First-principles data

Ta5B2Si (Fmmm), indium substituting for silicon, sublattice concentration 1/4
functional: HSE03
D(E) averaged from about 0.4 eV below to about 0.4 eV above E_F: 0.303 states/eV per atom

intermetallic RuNi8 (I4/mmm), neutral antisite ruthenium on the nickel sublattice (next to 11 Ni and 1 Ru), calculated in a cell of 27 atoms
functional: PBEsol+DMFT
max. long-lived d moment (PM state): 0.443 Bohr magnetons
maximum equal-time d-shell moment: 1.592 Bohr magnetons

intermetallic Mg2ScZn (P4mm), aluminum substituting for zinc, sublattice concentration 1/8
functional: BEEF-vdW
D(E) averaged from about 0.4 eV below to about 0.4 eV above E_F: 0.703 states/eV per atom

lanthanum platinum arsenide La2PtAs2 (P63/mmc), (10-10) surface, 3.8 Å slab
functional: r2SCAN meta-GGA
surface energy: 1.18 J/m^2

ordered Mg1.5Zn0.5Au (P4/mmm), neutral magnesium vacancy (next to 4 Au, 6 Mg and 4 Zn), 24-atom supercell, referenced to the pure elements
functional: PET-OMat-S (machine-learned potential)
formation enthalpy: 1.06 eV

barium zirconium oxide Ba2Zr3O8 (C2/m)
functional: DFT (PBEsol)
ΔH_f: -3.38 eV atom⁻¹

intermetallic LaIrSn3 (I4mm), (100) surface, 9.5 Å slab
functional: HSE12s
calculated E_gap: 0.00 eV

intermetallic Zr2Pd9Cu (P4/mmm), yttrium substituting for zirconium, sublattice concentration 1/4
functional: r2SCAN meta-GGA
a-axis lattice constant: 3.991 angstrom
c: 11.77 angstrom
average of the 12 shortest interatomic distances from the doping site: 2.856 angstrom
volume change per atom: 1.137 %

sodium cerium selenide NaCeSe2 (R-3m), (11-20) surface, 12.7 Å slab
functional: HSE06 hybrid DFT
calculated E_gap: 2.56 eV

Cu2MoCl6 (R3), sheet, 2 layers
functional: vdW-DF2
net spin moment: 0.22 μ_B/atom

CaBiO2I (I4mm), (100) surface, 4.0 Å film
functional: HSE06 hybrid DFT
calculated E_gap: 3.42 eV

lanthanum aluminum silicide La2AlSi (Pmc21), germanium substituting for silicon, sublattice concentration 1/8
functional: HSE06 hybrid DFT
D(E) averaged from about 0.4 eV below to about 0.4 eV above E_F: 0.711 states/eV per atom

Sn2Si2Ge3 (Cm)
functional: BEEF-vdW
calculated electronic gap between occupied and empty levels: 0.000 eV

intermetallic IrCu3Al6, (11-20) surface slab, roughly 8 Å in thickness, outermost Al sites occupied by Co
functional: DFT (PBEsol)
D(E) averaged from about 0.2 eV below to about 0.2 eV above E_F: 0.735 states/eV per atom
spin polarisation in the vicinity of the Fermi level: -45.56 %
largest atomic spin magnetic moment: 1.594 Bohr magnetons

intermetallic Hf2ZrNi (Pnma)
functional: PET-OMat-S (machine-learned potential)
ΔH_f: -0.24 eV atom⁻¹

intermetallic Fe8Co7Ni (I4/mmm), neutral antisite nickel on the cobalt sublattice (site 3 of 4), calculated in a cell of 32 atoms
functional: DFT (PBEsol)
D(E) averaged from about 0.4 eV below to about 0.4 eV above E_F: 0.958 states/eV per atom
spin polarisation in the vicinity of the Fermi level: -66.45 %
total spin moment m_s of the cell: 67.94 Bohr magnetons
largest atomic spin magnetic moment: 2.744 Bohr magnetons